Task: estimate the RPBE//rev-vdW-DF2 result for the reaction 1/2 [Cu(iPr-amd)]2(g) + 2 Al(CH3)3(g) → CuAl(s) + Al(iPr-amd)(CH3)2(g) + 1/2 CH2CCH2(g) + 5/2 CH4(g) (iPr-amd: N,N'-diisopropylacetamidinate) (remark: this method missed its lab check, putting depositions too far uphill).
Answer: ΔEel for the reaction -2.70 eV, Gibbs reaction energy at 200 °C, all gases at 1 bar each -3.21 eV, Gibbs reaction energy at 300 °C, all gases at 1 bar each -3.31 eV and Gibbs reaction energy at 400 °C, all gases at 1 bar each -3.41 eV

Task: estimate the r2SCAN ΔSCF result for the nearest metal to an H on metal at an O vacancy holding two H (charge 0) in amorphous In-Ga oxide (In:Ga = 3:1) (remark: not checked against measurements; a learned potential made the glass).
Answer: mean Ga 2p core-level binding-energy shift over 9 Ga sites (relative to the Ga mean in the defect-free film) -0.15 eV, minimum Ga 2p core-level binding-energy shift over 9 Ga sites (relative to the Ga mean in the defect-free film) -0.73 eV, shift in Ga 2p core-electron binding energy (ΔCEBE) from the Ga average of the film without defects, maximum of 9 gallium sites 0.17 eV, 1-standard-deviation spread of the Ga 2p XPS chemical shift over the 9 sites at which that atom is gallium 0.27 eV, Ga 2p XPS binding energy shift from the gallium average of the defect-free film, mean of the 6 sites coordinated to 3 O and 1 H -0.21 eV and Ga 2p XPS binding energy shift from the gallium average of the defect-free film, mean of the 3 sites coordinated to 4 O and 1 H -0.03 eV

Q: What does PBEsol on r2SCAN geometries give for niobium interstitial in hydrogenated SiCN glass, 39 at.% hydrogen (q = +3, midgap Fermi level, mean over the most stable site in each supercell) (remark: not checked against measurements; the glass is a bond-switching model; the glass settled further in some cells)?
A: The heat of solution relative to bulk Nb is 6.34 eV and the solution energy relative to a free Nb atom is -1.37 eV.

Task: estimate the r2SCAN + harmonic transition-state theory result for He migration by the interstitial mechanism in Pd2Si (P-62m) (in the fastest direction, within the (001) plane) (remark: not checked against measurements).
Answer: log10 of the diffusion coefficient in m²/s at 100 °C -29.9, log10 of the diffusion coefficient in m²/s at 400 °C -19.3, log10 of the diffusion coefficient in m²/s at 800 °C -14.5, Arrhenius activation energy Ea of diffusion at 400 °C 1.75 eV and log10 of the diffusion pre-exponential factor D0 (m²/s) at 400 °C -6.3

Q: What does LAK ΔSCF on r2SCAN geometries give for an In atom (neighbours O at 2.13, 2.13, 2.20, 2.30 and 2.40 Å; H at 1.86 Å; nearest metal Ga at 2.93 Å; 1.86 Å from the defect) at an O vacancy with one H 2.8 Å away (charge -1; as H on metal; the missing O was bonded to 3 In; the metals nearest to the vacant site are In at 1.6 Å, In at 1.8 Å, In at 2.3 Å, In at 3.2 Å and Ga at 3.6 Å) in amorphous oxide with a metal composition of In:Ga:Zn = 3:1:1 (remark: not checked against measurements; a learned potential made the glass; it may ionize in a larger cell; metals trap two of the electrons, and in HSE06 such forms are almost never as stable as charge +1; without the cell's charged background, about 0.2 eV higher per unit of positive charge)?
A: The In 3d core-level binding energy shift relative to the In average in the defect-free film is 0.14 eV.

Task: estimate the RPBE result for Ta substituting for Si at the coincidence interface of Si-terminated CoSi2(111) with Ta-terminated WC-type TaN(0001) (0.86 nm² of interface per solute atom, surface cell ratio 7:12, relative rotation 10.9°, residual TaN strain -2.2% / -2.2%) (remark: not checked against measurements; an idealized interface, with no sites tried inside the TaN).
Answer: impurity segregation energy at the most favourable site with respect to a substitutional lattice site in bulk CoSi2 (negative = exothermic) -0.55 eV

Q: What does r²SCAN give for an O atom (bonded to 2 Ga and 1 Zn; 2.38 Å from the defect) at interstitial H (charge -1; as H on metal; nearest metals Ga at 1.6 Å, Ga at 1.6 Å, Ga at 2.9 Å, Ga at 3.0 Å and Ga at 3.3 Å) in amorphous oxide of Ga and Zn in the atomic ratio 5:1 (remark: not checked against measurements; a learned potential made the glass; usually not the lowest form at this charge; without the cell's charged background, about 0.2 eV higher per unit of positive charge; with the core hole its sign may differ)?
A: The initial-state chemical shift of the O 1s binding energy from its mean in the defect-free film is -0.33 eV and the defect-induced initial-state shift in the O 1s binding energy of the same atom is -0.21 eV.

Q: What does r2SCAN-D4/SMD//B3LYP-D4 give for the aqueous etch step in which water breaks the Si-H bond of Si(SiH3)(OH)2-H (cluster model for silicon) with the aid of NH3 (associative attack at 1 molar etchant, with 3 more water molecules included explicitly) (remark: this method missed its lab check)?
A: The Gibbs free energy barrier at 25 °C (largest rise from the reactants or any preceding minimum) is 44.9 kJ mol⁻¹ and the per-bond log10 TST rate (rate in s⁻¹) for 1 M etchant at T = 25 °C is 4.9.

Q: What does PBEsol on r2SCAN+rVV10 geometries give for a short-circuited SrRuO3/PbTiO3/SrRuO3 (001) capacitor with a tetragonal P4mm film and SrO-terminated electrodes (17 cation planes thick, ending in TiO2, cubic perovskite SrRuO3 strained to fit the film, abrupt single-domain model, with Nb in place of all the outermost cations at its top interface, polarized away from the top interface, reached by spontaneous reversal from the opposite polarity) (remark: not checked against measurements; sensitive to the k-mesh; carriers spilled into the film in r2SCAN+rVV10, so barriers and fields reflect a pinned band edge, not the interface; electrons in the film probably pin an interface's barrier; sensitive to spin in the reference capacitor; a band edge is near the Fermi level in r2SCAN+rVV10, so carriers may spill into the film in the reference capacitor)?
A: The shift of the top interface's electron barrier from the stoichiometric interface's (with the stoichiometric capacitor polarized the opposite way) is 0.41 eV.

Q: What does r2SCAN+rVV10 give for the Ru_6 cluster on fluorinated α-Al2O3(0001) (15.3 bridging F/nm²) (putative global minimum, unreacted with the surface) (remark: this method missed its lab check)?
A: The energy released per atom when isolated adatoms aggregate into the cluster (positive if exothermic) is 3.14 eV, the single-atom removal energy, referenced to an isolated adatom on the surface is 4.57 eV, the per-atom energy with the bulk metal as zero is 3.36 eV, the cluster binding energy per atom with respect to atoms in vacuum (> 0 if bound) is 3.31 eV, the ΔE of fission into supported clusters of size 4 and 2 is 5.79 eV and the ΔE of fission into supported clusters of size 3 and 3 is 5.74 eV.

Q: What does r²SCAN give for an added Ga atom in a-TiO2 (+3 charge state, average over supercells) (remark: not checked against measurements; a learned potential made the glass; a lower path may be missing)?
A: The barrier for 10 Å migration out of its deepest site is 2.11 eV.

Task: estimate the optB88-vdW//rev-vdW-DF2 result for the reaction Sc(Me-amd)3* → Sc(CH3NC(CH3)NCH2)(Me-amd)2* + H* on Al/Sc-terminated Al3Sc(111) precovered with 6.9 CH3 per nm² (2.03 nm² cell, Me-amd: N,N'-dimethylacetamidinate) (remark: the same calculation in rev-vdW-DF2 missed its lab check on clean surfaces' barriers; it binds differently on the clean surface).
Answer: transition-state energy relative to that on the clean surface, both referenced to the gas phase 2.10 eV